Simulation summary

Compound & Space group & System & Functional & Result \\
\hline
Cd5SSeTe3 & Cm & +4.5% biaxial strain in the (001) plane, other dimensions held & HSE06 & calculated smallest direct gap 1.085 eV; mean in-plane stress, positive in tension 3.584 GPa \\
In$_5$As$_3$S$_3$ & Pmm2, #25 & biaxial ε$_∥$ = +3.6%, (010) plane & PBEsol & calculated smallest direct gap 0.223 eV \\